trigonal BaSi2 (P-3m1), -0.8% uniaxial strain along [11-20] / r2SCAN+SOC / density of states within about 0.2 eV of the Fermi energy 0.282 states/eV per atom / average v_F 5.709 10⁵ m/s / strain energy 0.476 meV atom⁻¹ / tension-positive uniaxial stress -0.770 GPa
orthorhombic ordered Sn₀.₅Ge₀.₅ (Pmma, orthorhombic) / DFT-PBEsol / density of states within about 0.2 eV of the Fermi energy 0.100 states/eV per atom